First-principles data

Within rev-vdW-DF2, RhCp(CO)2 adsorbed on Rh(100) (remark: an adsorbate's ring lies on the surface, and has nearly left its metal) is found to have a shortest rhodium-rhodium bond from adsorbate to surface of 2.56 angstrom, a nearest-neighbour C_ads–Rh_surf distance of 2.00 angstrom, a largest C-C bond length inside the adsorbate of 1.48 angstrom, a largest Rh-C bond length inside the adsorbate of 2.06 angstrom and a largest C-O bond length inside the adsorbate of 1.20 angstrom.